Computed values

## low-density non-crystalline InGaZnO4 (mass density 4.75 g/cm³), O atom (neighbours Ga at 1.83 Å (which has 4 O), Zn at 1.86 Å (3 O), Ga at 1.92 Å (3 O); 2.27 Å from the defect) at an O vacancy (charge 0; the missing O was bonded to 1 In, 1 Ga and 1 Zn; nearest metals Ga at 1.5 Å, In at 1.9 Å, Zn at 2.2 Å, Ga at 3.3 Å and Ga at 3.4 Å)
LAK ΔSCF on r2SCAN geometries results
remark: not checked against measurements; a learned potential made the glass
O 1s chemical shift in binding energy, referenced to the average of all O sites in the defect-free film: 0.15 eV

## a-InGaZnO (In:Ga:Zn = 4:2:3), O atom (of a hydroxyl; neighbours Zn at 1.94 Å (which has 4 O), In at 2.15 Å (5 O); H at 0.971 Å; 0.97 Å from the defect) at an O vacancy holding two H (charge +2; as one H on metal and a hydroxyl; the missing O was bonded to 1 In, 1 Ga and 2 Zn; nearest metals Ga at 1.8 Å, Zn at 2.1 Å, In at 2.5 Å, Zn at 2.9 Å and Zn at 3.5 Å)
HSE06 ΔSCF on r2SCAN geometries results
remark: a learned potential made the glass; without the cell's charged background, about 0.2 eV higher per unit of positive charge
O 1s chemical shift in binding energy, referenced to the average of all O sites in the defect-free film: 2.14 eV